Calculated properties

RPBE on rescaled PBEsol geometries predicts that a kink in the B step (close-packed, with a triangular microfacet) on the (111) surface of Al (space group Fm-3m) (unreconstructed, from the vicinal (13 15 7) surface with kinks 9.9 Å apart and terraces 8.2 Å wide) (remark: the same calculation in r2SCAN+rVV10 missed its lab check; not converged with the slab's thickness or the k-mesh) has a formation energy per kink of 64 meV, an average thermal kink spacing estimated at 25 °C for non-interacting kinks of 2.0 nm, an average thermal kink spacing estimated at 200 °C for non-interacting kinks of 0.97 nm and an average thermal kink spacing estimated at 400 °C for non-interacting kinks of 0.71 nm.

r²SCAN+rVV10 on rescaled PBEsol geometries predicts that a kink in the A step (close-packed, with a square microfacet) on the (111) surface of Co (space group Fm-3m) (unreconstructed, from the vicinal (9 7 13) surface with kinks 6.1 Å apart and terraces 8.2 Å wide) (remark: this method missed its lab check) has a formation energy per kink of 205 meV, an average thermal kink spacing estimated at 25 °C for non-interacting kinks of 360 nm, an average thermal kink spacing estimated at 200 °C for non-interacting kinks of 19 nm and an average thermal kink spacing estimated at 400 °C for non-interacting kinks of 4.4 nm.